Computed values

compound  functional  remark  log10 of the desorption rate constant in s⁻¹ (200 °C)  log10 of the desorption rate constant in s⁻¹ (300 °C)  log10 of the desorption rate constant in s⁻¹ (400 °C)
CHCCHCHCCH/Mo(111) adsorption system  detailed balance with unit sticking on optB88-vdW//rev-vdW-DF2  the same calculation in rev-vdW-DF2 missed its lab check on binding energies  -52.4  -39.6  -30.7